First-principles data

TPSS gives IrHf2VO8 [Cmm2, #35] (remark: doubtful: the gap is so narrow that the bands may be crossed or inverted) a calculated smallest direct gap of 0.212 eV.